Computed values

Calculations on strontium titanate (SrTiO3) (space group P4mm) with GW (G₀W₀@PBE) yield a calculated smallest direct gap of 3.736 eV. In experiments on SrTiO3 (cubic perovskite, Pm-3m), the smallest direct gap is 3.75 eV.